Simulation summary

rhombohedral NiGaO₃ (R3̄), (100) facet, t_film = 8.2 Å by r²SCAN -> conduction band minimum below the vacuum level 6.92 eV
tetragonal RuPd₂NiGe₂ (P4₂/nmc) by PET-OMat-S (machine-learned potential) -> C44 27.04 GPa, Poisson's ratio νH in the Hill approximation 0.389, longitudinal wave speed cL in a polycrystal 4.606 km/s, shear sound speed (polycrystalline) 1.960 km/s, elastic Debye temperature θD 269.1 K
hexagonal ZrNiCuAl (P6̄m2), (112̄0) facet, t_film = 10.3 Å by DFT-LDA (remark: doubtful: it includes the strain energy of another functional's geometry) -> surface energy per unit area 2.23 J m⁻²
Fe3Ir (R-3m), (0001) surface, 3.4 Å film by r²SCAN -> work function φ 4.01 eV
monoclinic AgInS₂ (C2/m) by GGA-PBEsol -> crystallographic density Dx 5.052 g cm⁻³, mean NN distance 2.390 Å, average distance from S to its 4 nearest neighbors 2.537 Å [experiment: AgInS2 (chalcopyrite, I-42d): density 5 g/cm³ (X-ray)]
TiPtCu4 (F-43m), Ta substituting for Ti, 1 in 4 by HSE -> ΔE_sub 0.47 eV
rhombohedral CdInSbS (R3m), cadmium-site silver (Ag_{Cd}), 1/7 substitution by rev-vdW-DF2 (remark: doubtful: it includes the strain energy of another functional's geometry) -> ΔE_sub 0.79 eV
trigonal Ba₃RuFe₂O₉ (P3̄m1) by SevenNet-0 (machine-learned potential) -> bulk elastic modulus 112 GPa
tetragonal V₅Ru₂Fe (I4/mmm), (100) facet, t_film = 10.3 Å by r²SCAN -> N(E) within ~0.2 eV of EF 0.863 states/eV per atom
rhombohedral Cd₇S₄Se₃ (R3), cadmium-site gallium (Ga_{Cd}) (site 3 of 3), 1/14 substitution by r²SCAN -> computed energy separation between the highest filled and lowest empty states 0.000 eV
monoclinic TiMo₈ (C2/m) by GGA-PBEsol (remark: without LO-TO splitting) -> top zone-centre optical mode 291 cm⁻¹
NiAs-type AlAs, aluminum-site germanium (Ge_{Al}), 1/24 substitution by r2SCAN-L -> N(E) within ~0.4 eV of EF 0.233 states/eV per atom